Calculations on monoclinic AgCuIn$_2$S$_2$Te$_2$ (C2, no. 5) with MACE-MPA-0 (machine-learned potential) yield a G$_{Hill}$ of 14.89 GPa, a Young's modulus (Voigt–Reuss–Hill average) of 40.25 GPa, a highest Gamma-point phonon wavenumber of the calculated cell of 260.8 cm^-1, a ν (Hill average) of 0.352, an aggregate compressional wave velocity V$_P$ of 3.495 km s⁻¹ and an aggregate shear-wave velocity V$_S$ of 1.672 km s⁻¹.

Calculations on rhombohedral ordered Sn$_{0.6}$Ge$_{0.4}$ (R3m, no. 160) with PET-OMAD-S (machine-learned potential) yield a G$_{Hill}$ of 21.48 GPa, a Young's modulus (Voigt–Reuss–Hill average) of 55.73 GPa, a c$_{11}$ of 77.93 GPa, a c$_{12}$ of 30.50 GPa, a c$_{13}$ of 27.50 GPa and a c$_{33}$ of 86.06 GPa.

Calculations on rhombohedral ZnLaAg$_2$ (R$\bar{3}$m, no. 166) with PET-OMAD-S (machine-learned potential) yield a G$_{Hill}$ of 19.05 GPa, a Young's modulus (Voigt–Reuss–Hill average) of 51.94 GPa, a c$_{11}$ of 103.9 GPa, a c$_{12}$ of 59.42 GPa, a c$_{13}$ of 39.86 GPa and a c$_{33}$ of 90.63 GPa.

With PET-OMat-S (machine-learned potential), we obtain for tetragonal BaAu$_2$BAs (I4mm, no. 107) a G$_{Hill}$ of 13.29 GPa, a Young's modulus (Voigt–Reuss–Hill average) of 36.82 GPa, a c$_{11}$ of 116.7 GPa, a c$_{12}$ of 42.89 GPa, a c$_{13}$ of 36.77 GPa and a c$_{33}$ of 54.58 GPa.